compound & system & theory & remark & log10 of the reactive uptake coefficient per gas-surface collision at T = 300 °C \\
\hline
elementary step RuO$_{4}$* → RuO$_{3}$* + O* on Si-covered Ru(0001) with 11.8 preadsorbed Si atoms per nm² & supercell area of 1.02 nm² & harmonic transition-state theory on optB88-vdW//rev-vdW-DF2 & the same calculation in rev-vdW-DF2 missed its lab check on clean surfaces' barriers; the layer has a lower arrangement that the search missed; the barrier may be too high, as the path starts above the reactants' lowest state; the saddle has no imaginary mode on a rigid slab; the surface itself rearranges; the layer rearranges into a lower form than its reference; may be too fast, as any rise to the separated fragments isn't counted & 0.0 \\